tetragonal TaNb4Ge3 [No. 140] / r²SCAN / ΔE_f -0.52 eV/atom
orthorhombic LiSb3O4Cl2(110) slab [No. 38], 5.6 Å thick film / r2SCAN+rVV10 (remark: doubtful: the cell's symmetry or starting geometry may have kept it from a lower structure) / ionization energy 5.41 eV
trigonal InB2P2As [No. 156] / LDA / D(E) averaged from about 0.2 eV below to about 0.2 eV above E_F 0.171 states/eV per atom
tetragonal NbCo2Al3 [No. 123], substitutional Cd on the Al site (8-fold site), 1 in every 12 substituted / LDA / D(E) averaged from about 0.4 eV below to about 0.4 eV above E_F 0.541 states/eV per atom
tetragonal Cu9Al2Ge [No. 123], neutral Cu monovacancy (site 1 of 4), 48 atoms/cell / GGA-PBEsol / D(E) averaged from about 0.4 eV below to about 0.4 eV above E_F 0.301 states/eV per atom
rhombohedral NaYTl2Cl6(10-10) slab [No. 148], 8.7 Å thick film / HSE06 / electron affinity (EA) 2.34 eV
monoclinic LaCO(010) slab [No. 12], 4.0 Å thick film / MACE-MPA-0 (machine-learned potential) / E_surf 0.91 J/m^2
tetragonal gadolinium cuprate (Gd2CuO4) [No. 139], (100) facet, 7.7 Å thick film / optPBE-vdW (remark: doubtful: it includes the strain energy of another functional's geometry) / E_surf 1.26 J/m^2
tetragonal TaNi4P2 [No. 136] / r²SCAN / cell length a 6.786 angstrom / lattice parameter c 3.498 angstrom
monoclinic Ag2GeTe3 [No. 8] / r²SCAN / D(E) averaged from about 0.4 eV below to about 0.4 eV above E_F 0.256 states/eV per atom
cubic Fe11Si5 [No. 221], substitutional Sb on the Fe site (next to 8 Fe), 1 in every 22 substituted / GGA-PBEsol / cell length a 5.548 angstrom / average nearest-neighbor distance at the 8-coordinate dopant site 2.449 angstrom / change in cell volume per atom 2.515 %
cubic CaYRhPd [No. 216] / vdW-DF2 / D(E) averaged from about 0.4 eV below to about 0.4 eV above E_F 0.458 states/eV per atom